Task: estimate the ωB97X-D3(BJ) result for gaseous AlH(OMe)⁺ (singlet, cation of: hydrido(methoxo)aluminium).
Answer: Al-H distance (center to ligand) 1.540 Å, Al-O distance 1.591 Å and H-Al-O angle 180 degrees

Q: What does ωB97X-D3(BJ) give for gaseous AlH(iBu)⁺ (singlet, cation of: hydrido(isobutyl)aluminium)?
A: The Al-H distance (center to ligand) is 1.556 Å, the Al-C distance (center to ligand) is 1.903 Å and the C-Al-H angle is 173 degrees.

Task: estimate the ωB97X-D3(BJ) result for the product complex (PC) for the ligand exchange AlH(CH₃)₂(g) + SiH₂Cl₂(g) → Al(CH₃)₂Cl(g) + SiH₃Cl(g) (singlet).
Answer: Al-H distance (bond that the reaction breaks) 3.47 Å, Al-H Mayer bond order (bond that the reaction breaks) 0.00, Si-Cl distance (bond that the reaction breaks) 3.34 Å, Si-Cl Mayer bond order (bond that the reaction breaks) 0.06, Al-Cl distance (bond that the reaction forms) 2.15 Å and Al-Cl Mayer bond order (bond that the reaction forms) 1.02

Task: estimate the ωB97X-D3(BJ) result for gaseous AlH(tBu)⁻ (singlet, anion of: (tert-butyl)hydridoaluminium).
Answer: Al-H distance (center to ligand) 1.702 Å, Al-C distance (center to ligand) 2.078 Å and C-Al-H angle 95 degrees

Q: What does ωB97X-D3(BJ) give for the first-order saddle point on the gas-phase protolysis pathway from AlH(CH₃)₂ + N₂H₄ to Al(NH₂NH)(CH₃)₂ + H₂ (singlet path)?
A: The Al-H distance (breaking bond) is 1.86 Å, the Al-H Mayer bond order (breaking bond) is 0.43, the H-N distance (breaking bond) is 1.40 Å, the H-N Mayer bond order (breaking bond) is 0.28, the Al-N distance (forming bond) is 1.91 Å and the Al-N Mayer bond order (forming bond) is 0.79.

Task: estimate the ωB97X-D3(BJ) result for gaseous AlH(NiPr2) (name: (diisopropylamido)hydridoaluminium).
Answer: Al-H distance (center to ligand) 1.610 Å, Al-N distance 1.787 Å and H-Al-N angle 115 degrees

Task: estimate the PBE0-D3(BJ) result for gaseous AlH2(NHMe).
Answer: Al-H distance (centre to ligand) 1.582 Å, Al-N distance (centre to ligand) 1.767 Å, intrinsic atomic orbital charge on the central Al 0.84 e and Bader charge on the central Al 2.28 e

Q: What does ωB97X-D3(BJ) give for gaseous AlH2(NEt2)⁻ (doublet, anion of: (diethylamido)dihydridoaluminium) (remark: the ion is at best metastable)?
A: The Al-H distance (center to ligand) is 1.636 Å, the Al-N distance is 1.855 Å, the H-Al-H angle is 114 degrees and the H-Al-N angle is 108 degrees.

Q: What does ωB97X-D3(BJ) give for gaseous AlHMe⁺ (singlet, cation of: hydrido(methyl)aluminium)?
A: The Al-H distance (center to ligand) is 1.551 Å, the Al-C distance is 1.898 Å and the C-Al-H angle is 180 degrees.

Task: estimate the ωB97X-D3(BJ) result for gaseous AlH(AsH3) (name: (arsine)hydridoaluminium) (remark: the neutral has a lower form).
Answer: Al-H distance (center to ligand) 1.673 Å, Al-As distance 2.798 Å and As-Al-H angle 72 degrees

Q: What does ωB97X-D3(BJ) give for gaseous AlH(SiH3) (name: hydrido(silyl)aluminium)?
A: The Al-H distance (center to ligand) is 1.601 Å, the Al-Si distance is 2.456 Å and the H-Al-Si angle is 118 degrees.

Task: estimate the ωB97X-D3(BJ) result for the bimolecular gas-phase insertion step SiCl₂ + AlH(CH₃)₂ → Al(SiHCl₂)(CH₃)₂.
Answer: Al-H distance (reacting bond in the first reactant) 1.59 Å, Al-H Mayer bond order (reacting bond in the first reactant) 0.94 and Hirshfeld charge on the Al in the first reactant 0.55 e